Computed values

Q: What does one-shot HSE06 on r²SCAN+rVV10 orbitals and geometries give for a polar o-phase (Pca21) ZrO2 (001) film with 6 layers of metal ions and vacuum on both sides (polar axis ∥ c, 1 × (O → N at the P+ surface, O → F at the P− surface)/27 Å²) (remark: not checked against measurements)?
A: The specific surface energy (mean of both faces, relative to the crystal and free HF and NH3 and H2O at 0 K) is 2.02 J m⁻², the energy relative to the bulk monoclinic (P21/c) phase and free HF and NH3 and H2O at 0 K is 624.3 meV per cation and the parent bulk phase energy with the monoclinic (P21/c) bulk set to zero is 62.4 meV per cation.